{"formula": "gaseous Mn(C17H29)(C13H23) (C17H29 has SMILES CC(C)(C)c1cc(C(C)(C)C)[c-](C(C)(C)C)c1, C13H23 has SMILES C=C(C=C([CH2-])C(C)(C)C)C(C)(C)C)", "case": "from the crystal with space group P21/c, 4 formula units per primitive cell", "xc": "r2SCAN on an unrelaxed geometry taken from a crystal", "energy difference E(S = 3/2) minus E(S = 5/2) [kJ mol⁻¹]": 111, "energy difference E(S = 1/2) minus E(S = 5/2) [kJ mol⁻¹]": 184}